## HexSH adsorbed on Ru(0001), with a quarter layer of O in hcp hollows (2×2), adsorbed as the whole molecule, 0.99 per square nanometre
r2SCAN+rVV10 results
sum of the net atomic Bader charges over the adsorbate: 0.17 e
adsorbate-induced work-function shift, Δφ: -1.29 eV